DFT results

At the r2SCAN+rVV10 level, HCl-adsorbed hydroxylated hexagonal La₂O₃(0001) (3.3 HCl nm⁻², rearranged OH termination) (in-plane supercell area: 1.20 nm2) (remark: a rebuilt layer, which a real surface needn't reach) shows a mean Bader charge (added Cl bonded to 3 La) of -0.78 e and a mean Cl-La bond length (added Cl bonded to 3 La) of 3.032 Å.